Calculations on Mg₂VTaN₄ [P2/m, No. 10] with PBEsol yield an electronic density of states near the Fermi level (within about 0.2 eV) of 0.384 states/eV per atom, a spin polarisation near the Fermi level of 38.21 %, a G_VRH of 157.3 GPa, a Young's modulus (Voigt–Reuss–Hill average) of 378.1 GPa, a maximum local spin moment of 0.843 μB and a ν_VRH of 0.202.
Calculations on NiAuSn [I4/mmm] (-0.75% uniaxial strain along [100]) with HSE06 yield a calculated band-gap energy of 0.00 eV.